Task: estimate the r2SCAN meta-GGA result for cubic perovskite barium ruthenium trioxide.
Answer: mean spins with what they induce (Ru) 2.22 μB

Task: estimate the r²SCAN+U result for EuSbSc (I4/mmm).
Answer: mean spins with what they induce (Eu) 8.06 μB

Task: estimate the r2SCAN meta-GGA result for Mn4TaTi (F-43m).
Answer: mean spins with what they induce (Mn) 1.52 μB

Task: estimate the r2SCAN meta-GGA result for Ba2IrO6Sc (Fm-3m).
Answer: mean spins with what they induce (Ir) 1.99 μB

Task: estimate the r2SCAN meta-GGA result for Ti2YZr2 (P4/mbm) (remark: With all its spins parallel, the crystal lies 8.9 meV per spin above this order in r2SCAN, which is far less than in the model. So its spins don't follow the model, and none of these values can be relied on).
Answer: mean spins with what they induce (Ti) 0.66 μB

Q: What does r2SCAN meta-GGA give for CaIrO8Ti2 (Cmmm)?
A: The mean spins with what they induce (Ir) is 2.31 μB.

Q: What does r2SCAN meta-GGA give for K2Mn2O3 (P2_1/c)?
A: The mean spins with what they induce (Mn) is 4.85 μB.

Task: estimate the r2SCAN meta-GGA result for LaMnInTe3 (Pnma).
Answer: mean spins with what they induce (Mn) 4.89 μB